Calculated properties

r²SCAN gives an O atom (bonded to 1 In, 1 Ga and 2 Zn; 3.86 Å from the defect) at interstitial H (charge -1; as H on metal; nearest metals Ga at 1.6 Å, Ga at 2.0 Å, In at 2.6 Å, Zn at 3.5 Å and Zn at 3.5 Å) in a-InGaZnO4 cooled at a rate of 270 × 10¹² K/s (remark: not checked against measurements; a learned potential made the glass; usually not the lowest form at this charge; without the cell's charged background, about 0.2 eV higher per unit of positive charge; with the core hole its sign may differ) an initial-state ΔBE(O 1s) vs. the O mean in the defect-free film of 0.03 eV and an initial-state contribution to the O 1s binding energy shift, referenced to the same atom with no defect present of -0.02 eV.